Simulation summary

r²SCAN+rVV10 gives tetragonal SrTiO3(001) in a reconstructed, hydroxylated SrO-terminated form with OH shared between two Sr and lattice OH, after Br substitution of 6.6 OH nm⁻² (1.21 nm² cell) (remark: a rebuilt layer, which a real surface needn't reach; from a provisional projection) a mean Br-Sr ICOHP (added Br bonded to 2 Sr) of -1.27 eV and a mean Br-Sr bond order ICOBI (added Br bonded to 2 Sr) of 0.21.